Simulation summary

The band of the rock of CH3 bonded to Si (mixed with the antisymmetric Si-C stretch of CH3 bonded to Si; the 3rd highest in wavenumber of 3 such; 3 modes per cell) at the reacting site after the step O-H* + SiMe3(NMe2) → O-SiMe3* + HNMe2 on Si(100)-(2×1), with one OH and one H on each dimer, and every OH on the same side of the row (1.2 nm² cell) was studied in r2SCAN+rVV10 (remark: the product may have lower forms), where its harmonic band position averaged over modes with intensities as weights equals 683 1/cm and its harmonic wavenumber with deuterium substituted for hydrogen equals 542 1/cm.